{"compound": "gas-phase Br⁺ formation via e⁻ + CoBr → Co + Br⁺ + 2e⁻", "method": "r2SCAN-D4//ωB97X-D3(BJ)", "remark": "not checked against measurements; the double hybrid and the other functionals disagree; includes a large, rough spin-orbit shift", "0 K thermochemical threshold energy [eV]": 15.28}
{"compound": "the gas-phase dissociative ionization e⁻ + BEtCl2 → BCl2⁺ + C2H5 + 2 e⁻", "method": "CCSD(T)//ωB97X-D3(BJ)", "remark": "not checked against measurements", "0 K thermochemical threshold energy [eV]": 11.72}